Simulation summary

TiFe2Ni (space group P4/mmm)
functional: r2SCAN
plasma frequency ω_p: 4.25 eV
RMS Fermi velocity: 3.23 ×10⁵ m/s
resistivity–mean free path product (ρλ): 10.3 ×10⁻¹⁶ Ω m²
ħω_p,min: 4.16 eV
largest principal plasma frequency: 4.29 eV
ρ_0λ along the best axis: 10.3 ×10⁻¹⁶ Ω m²

VMo5Cr4 (space group P4/mmm)
functional: r2SCAN
plasma frequency ω_p: 5.62 eV
RMS Fermi velocity: 5.90 ×10⁵ m/s
resistivity–mean free path product (ρλ): 10.3 ×10⁻¹⁶ Ω m²
ħω_p,min: 5.21 eV
largest principal plasma frequency: 5.81 eV
ρ_0λ along the best axis: 9.64 ×10⁻¹⁶ Ω m²

CrSiPO (space group P4/nmm)
functional: r2SCAN
plasma frequency ω_p: 4.53 eV
RMS Fermi velocity: 8.99 ×10⁵ m/s
resistivity–mean free path product (ρλ): 25.8 ×10⁻¹⁶ Ω m²
ħω_p,min: 0.32 eV
largest principal plasma frequency: 5.54 eV
ρ_0λ along the best axis: 17.3 ×10⁻¹⁶ Ω m²

La4Zn3Sn (space group R-3m)
functional: r2SCAN
plasma frequency ω_p: 2.94 eV
RMS Fermi velocity: 2.82 ×10⁵ m/s
resistivity–mean free path product (ρλ): 19.5 ×10⁻¹⁶ Ω m²
ħω_p,min: 2.47 eV
largest principal plasma frequency: 3.15 eV
ρ_0λ along the best axis: 17.4 ×10⁻¹⁶ Ω m²

Ta2VRu (space group Fm-3m)
functional: r2SCAN
plasma frequency ω_p: 4.88 eV
RMS Fermi velocity: 5.51 ×10⁵ m/s
resistivity–mean free path product (ρλ): 12.0 ×10⁻¹⁶ Ω m²
transport spin polarization P_t: -65 %

Sr3In2Ga3 (space group Cmcm)
functional: r2SCAN
plasma frequency ω_p: 2.51 eV
RMS Fermi velocity: 4.78 ×10⁵ m/s
resistivity–mean free path product (ρλ): 38.5 ×10⁻¹⁶ Ω m²
ħω_p,min: 1.81 eV
largest principal plasma frequency: 3.27 eV
ρ_0λ along the best axis: 22.9 ×10⁻¹⁶ Ω m²

LaFe5Ga7 (space group Imm2)
functional: r2SCAN
plasma frequency ω_p: 3.52 eV
RMS Fermi velocity: 3.91 ×10⁵ m/s
resistivity–mean free path product (ρλ): 19.2 ×10⁻¹⁶ Ω m²
ħω_p,min: 3.25 eV
largest principal plasma frequency: 3.79 eV
ρ_0λ along the best axis: 17.4 ×10⁻¹⁶ Ω m²

YTa2Fe2 (space group I4/mmm)
functional: r2SCAN
plasma frequency ω_p: 3.55 eV
RMS Fermi velocity: 4.40 ×10⁵ m/s
resistivity–mean free path product (ρλ): 17.9 ×10⁻¹⁶ Ω m²
ħω_p,min: 3.00 eV
largest principal plasma frequency: 3.79 eV
ρ_0λ along the best axis: 16.3 ×10⁻¹⁶ Ω m²

Y4Mg5Zr (space group P4/mmm)
functional: r2SCAN
plasma frequency ω_p: 2.46 eV
RMS Fermi velocity: 2.72 ×10⁵ m/s
resistivity–mean free path product (ρλ): 24.4 ×10⁻¹⁶ Ω m²
ħω_p,min: 2.36 eV
largest principal plasma frequency: 2.51 eV
ρ_0λ along the best axis: 23.9 ×10⁻¹⁶ Ω m²

Y3CoIn3Si2 (space group P-62m)
functional: r2SCAN
plasma frequency ω_p: 2.54 eV
RMS Fermi velocity: 4.85 ×10⁵ m/s
resistivity–mean free path product (ρλ): 38.5 ×10⁻¹⁶ Ω m²
ħω_p,min: 2.53 eV
largest principal plasma frequency: 2.56 eV
ρ_0λ along the best axis: 36.4 ×10⁻¹⁶ Ω m²

Ag6RhF12 (space group R-3)
functional: r2SCAN
plasma frequency ω_p: 0.60 eV
RMS Fermi velocity: 0.89 ×10⁵ m/s
resistivity–mean free path product (ρλ): 128 ×10⁻¹⁶ Ω m²
ħω_p,min: 0.49 eV
largest principal plasma frequency: 0.65 eV
ρ_0λ along the best axis: 112 ×10⁻¹⁶ Ω m²

ZrRhPdGa (space group I-4m2)
functional: r2SCAN
plasma frequency ω_p: 1.66 eV
RMS Fermi velocity: 3.67 ×10⁵ m/s
resistivity–mean free path product (ρλ): 72.4 ×10⁻¹⁶ Ω m²
ħω_p,min: 1.54 eV
largest principal plasma frequency: 1.87 eV
ρ_0λ along the best axis: 53.6 ×10⁻¹⁶ Ω m²

Mg6Zn2Sn (space group Immm)
functional: r2SCAN
plasma frequency ω_p: 5.29 eV
RMS Fermi velocity: 7.84 ×10⁵ m/s
resistivity–mean free path product (ρλ): 14.7 ×10⁻¹⁶ Ω m²
ħω_p,min: 4.62 eV
largest principal plasma frequency: 5.70 eV
ρ_0λ along the best axis: 12.5 ×10⁻¹⁶ Ω m²

Ba2Ag7In (space group P-4m2)
functional: r2SCAN
plasma frequency ω_p: 4.24 eV
RMS Fermi velocity: 6.97 ×10⁵ m/s
resistivity–mean free path product (ρλ): 20.0 ×10⁻¹⁶ Ω m²
ħω_p,min: 3.62 eV
largest principal plasma frequency: 4.51 eV
ρ_0λ along the best axis: 17.6 ×10⁻¹⁶ Ω m²

Sc5Rh3 (space group Cmmm)
functional: r2SCAN
plasma frequency ω_p: 3.06 eV
RMS Fermi velocity: 4.53 ×10⁵ m/s
resistivity–mean free path product (ρλ): 25.1 ×10⁻¹⁶ Ω m²
ħω_p,min: 2.36 eV
largest principal plasma frequency: 3.91 eV
ρ_0λ along the best axis: 16.1 ×10⁻¹⁶ Ω m²

La2Sn3Bi3 (space group Pmmm)
functional: r2SCAN+rVV10
plasma frequency ω_p: 6.10 eV
RMS Fermi velocity: 8.14 ×10⁵ m/s
resistivity–mean free path product (ρλ): 11.8 ×10⁻¹⁶ Ω m²
ħω_p,min: 5.90 eV
largest principal plasma frequency: 6.42 eV
ρ_0λ along the best axis: 11.3 ×10⁻¹⁶ Ω m²

Zr5SnSb3 (space group P6_3/mcm)
functional: r2SCAN
plasma frequency ω_p: 2.89 eV
RMS Fermi velocity: 3.29 ×10⁵ m/s
resistivity–mean free path product (ρλ): 21.8 ×10⁻¹⁶ Ω m²
ħω_p,min: 2.66 eV
largest principal plasma frequency: 3.31 eV
ρ_0λ along the best axis: 19.2 ×10⁻¹⁶ Ω m²

Zr3Ti2In3 (space group P6_3/mcm)
functional: r2SCAN
plasma frequency ω_p: 1.94 eV
RMS Fermi velocity: 2.26 ×10⁵ m/s
resistivity–mean free path product (ρλ): 31.9 ×10⁻¹⁶ Ω m²
ħω_p,min: 1.59 eV
largest principal plasma frequency: 2.49 eV
ρ_0λ along the best axis: 21.1 ×10⁻¹⁶ Ω m²

LaFeAl5 (space group P4/mmm)
functional: r2SCAN
plasma frequency ω_p: 2.65 eV
RMS Fermi velocity: 4.35 ×10⁵ m/s
resistivity–mean free path product (ρλ): 32.5 ×10⁻¹⁶ Ω m²
ħω_p,min: 2.59 eV
largest principal plasma frequency: 2.77 eV
ρ_0λ along the best axis: 28.9 ×10⁻¹⁶ Ω m²

Ti6Pd5Cu (space group Immm)
functional: r2SCAN
plasma frequency ω_p: 4.15 eV
RMS Fermi velocity: 3.54 ×10⁵ m/s
resistivity–mean free path product (ρλ): 10.8 ×10⁻¹⁶ Ω m²
ħω_p,min: 3.61 eV
largest principal plasma frequency: 4.90 eV
ρ_0λ along the best axis: 8.31 ×10⁻¹⁶ Ω m²

TiIr4Zn2Ge (space group P4/mmm)
functional: r2SCAN
plasma frequency ω_p: 3.47 eV
RMS Fermi velocity: 4.92 ×10⁵ m/s
resistivity–mean free path product (ρλ): 22.6 ×10⁻¹⁶ Ω m²
ħω_p,min: 2.80 eV
largest principal plasma frequency: 4.53 eV
ρ_0λ along the best axis: 12.6 ×10⁻¹⁶ Ω m²

La2Pd3Al4Sn (space group P-4m2)
functional: r2SCAN
plasma frequency ω_p: 3.83 eV
RMS Fermi velocity: 4.41 ×10⁵ m/s
resistivity–mean free path product (ρλ): 16.1 ×10⁻¹⁶ Ω m²
ħω_p,min: 2.25 eV
largest principal plasma frequency: 4.42 eV
ρ_0λ along the best axis: 12.4 ×10⁻¹⁶ Ω m²

Hf3Ag2In2 (space group C2/m)
functional: r2SCAN
plasma frequency ω_p: 2.92 eV
RMS Fermi velocity: 3.72 ×10⁵ m/s
resistivity–mean free path product (ρλ): 22.9 ×10⁻¹⁶ Ω m²
ħω_p,min: 2.54 eV
largest principal plasma frequency: 3.14 eV
ρ_0λ along the best axis: 20.1 ×10⁻¹⁶ Ω m²

Ba8NiPd2 (space group C2/m)
functional: r2SCAN+rVV10
plasma frequency ω_p: 1.41 eV
RMS Fermi velocity: 2.34 ×10⁵ m/s
resistivity–mean free path product (ρλ): 63.1 ×10⁻¹⁶ Ω m²
ħω_p,min: 1.22 eV
largest principal plasma frequency: 1.61 eV
ρ_0λ along the best axis: 50.8 ×10⁻¹⁶ Ω m²